We ran HSE12+SOC on A-type yttrium oxide (at 8 gigapascals) and found that its theoretical smallest direct gap is 6.871 eV. In experiments on Y2O3 (cubic, Ia-3) at ambient pressure, the band gap is 5.6 eV.
We ran r2SCAN meta-GGA on InTi2Mo (P4/mmm) and found that its density of states within about 0.2 eV of the Fermi level is 0.656 states/eV per atom, its mean Fermi velocity is 3.266 10⁵ m/s, its Drude plasma energy (mean over directions) is 3.688 eV, its Drude plasma energy (in the basal plane) is 3.795 eV, its Drude plasma energy (along c) is 3.463 eV and its resistivity times mean free path, ρλ (mean over directions) is 14.73 10⁻¹⁶ Ω m².